formula, system, theory, remark, "log10 of the reactive sticking coefficient at 300 °C, neglecting site blocking by the layer"
the reaction Rh(cod)(Cp)* → Rh(cyclo[CCH2CH2CHCHCH2CH2CH])(Cp)* + H* on Rh(211) precovered with 11.2 H per nm², "1.78 nm² cell, cod: 1,5-cyclooctadiene", harmonic transition-state theory on r2SCAN+rVV10//rev-vdW-DF2, "the same calculation in rev-vdW-DF2 missed its lab check on clean surfaces' barriers; the barrier may be too high, as the path starts above the reactants' lowest state; the slab's lower magnetic state isn't used; may be too fast, as any rise to the separated fragments isn't counted", 0.0
the reaction HCHO* → CH2* + O* on Mo(110) precovered with 2.3 (Cp) per nm², 1.75 nm² cell, harmonic transition-state theory on optB88-vdW//rev-vdW-DF2, the same calculation in rev-vdW-DF2 missed its lab check on clean surfaces' barriers; any barrier to entering the layer is left out, 0.0
the reaction N2H4* → 2 NH2* on Ir(111) precovered with 1.9 (EtCp) per nm², 1.61 nm² cell, harmonic transition-state theory on RPBE//rev-vdW-DF2, any barrier to entering the layer is left out, -4.3
CH3CH2I(ads) → CH2CH2I(ads) + H(ads) on MeCp-covered Ru(0001) (1.9 MeCp/nm²), surface cell area 1.59 nm², harmonic transition-state theory on RPBE//rev-vdW-DF2, any barrier to entering the layer is left out; the saddle is mainly another motion than the bond's breaking; further bonds break past the saddle, -5.8